Simulation summary

Crystal  Space group  System  Functional  Remark  Result
amorphous InZnO_x (In/Zn = 1/3)  -  Zn atom (neighbours O at 1.90, 1.91 and 1.99 Å; H at 1.70 Å; nearest metal Zn at 2.78 Å; 1.7 Å from the defect) at an O vacancy holding two H (charge +1; as two H on metals; the missing O was bonded to 2 In and 2 Zn; nearest metals Zn at 1.8 Å, Zn at 2.4 Å, In at 2.5 Å, In at 2.6 Å and Zn at 2.7 Å)  r²SCAN  a learned potential made the glass; the structure isn't a minimum in HSE06; the isotropic part lacks core polarization; this form is never the stable one in HSE06  isotropic ⁶⁷Zn hyperfine coupling -58.3 MHz; principal ⁶⁷Zn hyperfine value (smallest in size) -47.7 MHz; principal ⁶⁷Zn hyperfine value (middle in size) -52.1 MHz; principal ⁶⁷Zn hyperfine value (largest in size) -75.2 MHz
clean (100) surface of TiN  -  surface Ti atom (bonded to 5 N, and to Cl of the adsorbate; 0.1 Å below the adsorbate-free surface's top heavy atom; one of 3 alike) beside intact adsorbed BCl3, coverage 0.86 × 10¹⁴ cm⁻²  r2SCAN ΔSCF on r2SCAN+rVV10 geometries  its lab check passed, but had no case like this; its calibration, in a metal, may not carry over  core-level Ti 2p3/2 binding energy (from the Fermi level, calibrated to one measured line) 454.78 eV
Si  Fd-3m, cubic  Sb_Si at the (111) intrinsic stacking fault, net charge 0, dopant plus its carrier, as at high doping levels  r2SCAN (VASP)  -  relaxation volume (far from the fault) 9.5 Å³
[FeF(OH)(H₂O)₄]⁺ in aqueous solution  -  octahedral sextet, five unpaired electrons  B3LYP-D4/C-PCM with no outer waters  -  bond length from Fe to F 1.859 Å; bond length from Fe to hydroxide 1.854 Å; shortest bond length from Fe to water 2.125 Å; longest bond length from Fe to water 2.181 Å